1. α-cristobalite SiO2(101) with a single-silanol density of 4.9 nm⁻², gain peak (mostly the O-H stretch of OH bonded to Si; the higher in wavenumber of 2 such) in the infrared difference spectrum (after less before, reacting groups only, field normal to the surface, 20 cm-1 line width) of the step O-HfCl3* + Me2NNH2 → O-HfCl2(NHNMe2)* + HCl (earlier: HfCl4 binds at O-H and loses Cl as HCl), cell covering 1.6 square nanometres: r²SCAN+rVV10 (remark: not checked against measurements; the product may have lower forms) gain in integrated IR intensity per cell, taken as that of one line of matching height 41 km/mol
2. Si(111), with one H on each top Si atom, gain peak (mostly the antisymmetric C-H stretch of CH3 bonded to Si) in the infrared difference spectrum (after less before, reacting groups only, field normal to the surface, 20 cm-1 line width) of the step Si-H* + SiMe3(NMe2) → Si-SiMe3* + HNMe2, 1.2 nm² cell: r²SCAN+rVV10 (remark: not checked against measurements; the product may have lower forms) gain in integrated IR intensity per cell, taken as that of one line of matching height 14 km/mol
3. Ru(0001) with no preadsorbed species, gain peak (mostly the bend of CH bonded to two C, Pt and Ru; the lower in wavenumber of 2 such) in the infrared difference spectrum (after less before, reacting groups only, field normal to the surface, 20 cm-1 line width) of the step Pt(MeCp)Me3 → C9H15Pt* + H* (Pt(MeCp)Me3 dissociates at a C-H bond of the ring's methyl), cell covering 1.0 square nanometres: r²SCAN+rVV10 (remark: not checked against measurements; the product may have lower forms) gain in integrated IR intensity per cell, taken as that of one line of matching height 2.7 km/mol
4. (-111)-oriented monoclinic HfO2 with a bare surface, gain peak (mostly the antisymmetric C-H stretch of CH3 bonded to Si) in the infrared difference spectrum (after less before, reacting groups only, field normal to the surface, 20 cm-1 line width) of the step SiMe3Cl → SiMe3* + Cl*, cell covering 1.3 square nanometres: r²SCAN+rVV10 (remark: not checked against measurements; the product may have lower forms) gain in integrated IR intensity per cell, taken as that of one line of matching height 6.2 km/mol
5. uncovered InAs(110), gain peak (mostly the C-H stretch of CH3 bonded to N; the lower in wavenumber of 2 such) in the infrared difference spectrum (after less before, reacting groups only, field normal to the surface, 20 cm-1 line width) of the step SiMe3(NMe2) → SiMe3* + NMe2*, cell covering 1.6 square nanometres: r²SCAN+rVV10 (remark: not checked against measurements; the product may have lower forms) gain in integrated IR intensity per cell, taken as that of one line of matching height 13 km/mol
6. uncovered GaAs(110), gain peak (mostly the antisymmetric deformation of CH3 bonded to Si) in the infrared difference spectrum (after less before, reacting groups only, field normal to the surface, 20 cm-1 line width) of the step SiMe3(NMe2) → SiMe3* + NMe2*, cell covering 1.4 square nanometres: r²SCAN+rVV10 (remark: not checked against measurements; the product may have lower forms) gain in integrated IR intensity per cell, taken as that of one line of matching height 4.8 km/mol
7. β-Si3N4(0001) with 6.0 NH2 and 6.0 NH per nm², gain peak (mostly the antisymmetric C-H stretch of CH3 bonded to N) in the infrared difference spectrum (after less before, reacting groups only, field normal to the surface, 20 cm-1 line width) of the step N-Hf(NH2)(NMe2)2* + NH3 → N-Hf(NH2)2(NMe2)* + HNMe2 (earlier: Hf(NMe2)4 binds at N-H and loses NMe2 as HNMe2, then NH3 replaces the grafted group's NMe2 with NH2, releasing HNMe2), 1.5 nm² cell: r²SCAN+rVV10 (remark: not checked against measurements; the product may have lower forms) gain in integrated IR intensity per cell, taken as that of one line of matching height 3.5 km/mol
8. hydroxylated m-ZrO2(-111) (4.5 μ-OH per nm²), gain peak (mostly the O-H stretch of OH bonded to two Zr) in the infrared difference spectrum (after less before, reacting groups only, field normal to the surface, 20 cm-1 line width) of the step O-H* + HfCl4 → O-HfCl3* + HCl, cell covering 1.3 square nanometres: r²SCAN+rVV10 (remark: not checked against measurements; the product may have lower forms) gain in integrated IR intensity per cell, taken as that of one line of matching height 22 km/mol
9. p(2×2)-O on Ir(111) at a quarter monolayer in fcc hollows, gain peak (mostly the bend of CH bonded to two C, Ir and Pt) in the infrared difference spectrum (after less before, reacting groups only, field normal to the surface, 20 cm-1 line width) of the step Pt(MeCp)Me3 → C9H15Pt* + H* (Pt(MeCp)Me3 dissociates at a C-H bond of the ring's methyl), cell covering 1.0 square nanometres: r²SCAN+rVV10 (remark: not checked against measurements; the product may have lower forms) gain in integrated IR intensity per cell, taken as that of one line of matching height 1.4 km/mol